Simulation summary

WC gives Bi$_{4}$O$_{4}$TeSe in No. 65 (remark: doubtful: the gap is so narrow that the bands may be crossed or inverted) a calculated band gap of 0.09 eV.
DFT-r2SCAN gives the (11$\bar{2}$0) facet of MgHg$_{2}$STe$_{2}$ in No. 156 (film thickness 4.5 Å) a ⟨d$_{NN}$⟩ of 2.579 Å, a slab thickness between the outermost nuclei of 2.998 Å and a minimum nearest-neighbour distance of 2.384 Å.
DFT-PBE predicts that RhCo in No. 187 (remark: without LO-TO splitting) has a highest optical phonon frequency at Γ of 259 cm^-1.
DFT-r2SCAN gives a film, in (100) orientation, of Li$_{2}$VAlO$_{4}$ (slab thickness of about 10 Å, indexed in the ordered cell, V atoms nearest the surface replaced with Co) an E$_{vac}$ − E$_{CBM}$ of 3.78 eV.
DFT-PBEsol predicts that the (110) facet of calcium acetylide-I (film thickness 16.2 Å) has an E$_{vac}$ − E$_{CBM}$ of 3.80 eV.
DFT-PBEsol gives a neutral As-on-In antisite defect (site 1 of 3) in In$_{6}$P$_{3}$As$_{2}$Sb in No. 115 (24 atoms per supercell, pure elements as reference) (remark: doubtful) a formation energy E$_{f}$ of 1.74 eV.
DFT-PBEsol predicts that a neutral Ti-on-Cl antisite defect in a sheet of TiAsCl (36-atom supercell) has a distance between the outermost atomic planes of 3.452 Å, an average outward displacement of the defect's nearest neighbors of 0.758 Å and a maximum change in position of a host atom of 0.760 Å.
HSEsol gives the (111) facet of vacancy-ordered double perovskite rubidium hexachloropalladate(IV) (film thickness 5.7 Å) an ionization potential of 7.74 eV.